First-principles data

ordered Sb2S1.5Se0.5Te, 2D sheet, +2.4% uniaxial strain in its plane, at right angles to a shortest lattice vector, other dimensions held; PET-MAD-S 1.6+D3(BJ) (machine-learned potential); energy relative to the unstrained cell 2.843 meV/atom; uniaxial stress, positive in tension 0.581 N/m
InGaAlN3 (Cm, No. 8), +2.4% uniaxial strain along [100], other dimensions held; PET-MAD-S 1.6 (machine-learned potential); energy relative to the unstrained cell 6.823 meV/atom; uniaxial stress, positive in tension 7.339 GPa
Pt3NiAl4 (R3, No. 146), +3% uniaxial strain along [11-20], other dimensions held; DFT-PBE; energy relative to the unstrained cell 10.26 meV/atom; uniaxial stress, positive in tension 7.440 GPa
CdZnGa4O8 (F-43m), +3% uniaxial strain along [001], other dimensions held; GFN1-xTB (tight binding); energy relative to the unstrained cell 3.482 meV/atom; uniaxial stress, positive in tension 3.059 GPa
zinc-blende HgSe (F-43m, No. 216), -2.4% biaxial strain in the (111) plane; Stillinger-Weber (force field); energy relative to the unstrained cell 8.997 meV/atom; mean in-plane stress, positive in tension -2.175 GPa
SnSiO4 (P63), -3% biaxial strain in the (0001) plane; DFT-PBE; energy relative to the unstrained cell 6.257 meV/atom; mean in-plane stress, positive in tension -1.635 GPa
Pt2GeSi (Pmn21), +2% biaxial strain in the (010) plane; r2SCAN+SOC (remark: doubtful: it includes the strain energy of another functional's geometry); energy relative to the unstrained cell 6.045 meV/atom
ZrTiSi4 (F222), -1.6% biaxial strain in the (010) plane; PET-OMat-S (machine-learned potential); energy relative to the unstrained cell 8.920 meV/atom; mean in-plane stress, positive in tension -5.993 GPa